formula & space group & case & method & result \\
\hline
CoF3Li2O & #12 & - & r²SCAN & net magnetization 0.00 μB/atom \\
Al2Ge2Se5 & #164 & - & rev-vdW-DF2 & formation energy per atom -0.56 eV per atom \\
CNTi2 & #65 & shear strain of +1.5% between the [100] and [010] directions & GFN1-xTB (tight binding) & energy relative to the unstrained structure 0.783 meV per atom; shear component of the stress tensor 1.741 GPa \\
WGeSi2O8 & C2/m & - & PBEsol & mass density 6.623 g/cc; mean nearest-neighbor separation 1.825 Å; cell length a 8.719 Å; lattice constant b 5.817 Å; c lattice constant 4.358 Å; angle β between the conventional lattice vectors a and c 91.53 ° \\